Computed values

Crystal; Symmetry; Case; Functional; Remark; Result
Ga8Al8SbAs8P7; #1; -; r2SCANh; -; E_form -0.57 eV per atom
magnesium hexafluorostannate; #148; -; r2SCAN+rVV10; -; E_form -3.21 eV per atom
Tl2HfO3 (100); #11; -; r2SCAN; -; "ΔE_ads(H2O) at a metal/metalloid cation site -0.54 eV; ΔE_ads(NH3) at a metal/metalloid cation site -0.34 eV; adsorption energy difference (H2O minus NH3) at a metal or metalloid cation site -0.20 eV"
Rh2Cu; P-3m1; -; r2SCAN+D4; -; atomic volume 13.0 A^3/atom
potarite (PdHg); P4/mmm; -; LDA; -; magnetic moment per atom 0.00 Bohr magnetons per atom
AgSi29N40 (011); #1; -; r2SCAN; -; surface energy per unit area 2.18 J m⁻²
SrFe2O6; #162; -; r2SCAN; -; "highest magnetic moment on any atom 2.30 μB; μ_0M_s 0.00 T; energy by which FM order is favored over the best competing order -105 meV per magnetic atom"
CuB31N32; #44; -; r2SCAN+rVV10; -; "highest magnetic moment on any atom 0.68 μB; μ_0M_s 0.00 T; energy by which FM order is favored over the best competing order -5 meV per magnetic atom"
K2NbF6; #164; -; r2SCAN+rVV10; -; "density ρ 3.57 g cm⁻³; formation energy ΔEcp relative to the most competing phases 14 meV atom⁻¹; atomization energy per atom 4.84 eV per atom"
Cs2TeOF4; Cmcm; -; r2SCAN+rVV10; -; "self-trapped hole level depth 3.38 eV; self-trapped hole (STH) binding energy 1.619 eV"
LuZn3N3; #194; -; r2SCAN; -; E_form -0.65 eV per atom
ErV3O9; #15; -; r2SCAN+U; -; atomic volume 18.0 A^3/atom
Sb2TeS5; Cmcm; (100) surface; r2SCAN+rVV10; perhaps lowered by a distortion; surface energy per unit area 0.20 J m⁻²
Th3Rh7Be2; Cmmm; -; r2SCAN; -; E_form -0.85 eV per atom
CaY7Cr8Te8O48; #2; -; r2SCAN+U; the magnetic order is undecided; "highest magnetic moment on any atom 2.42 μB; μ_0M_s 0.14 T; absolute value of the spin polarization at EF 99 %; energy by which FM order is favored over the best competing order -3 meV per magnetic atom"
Ba6Sc2Al4O15; P2/c; -; r2SCAN; without LO-TO splitting; highest phonon wavenumber at q = 0 (without LO–TO splitting) 894 cm^-1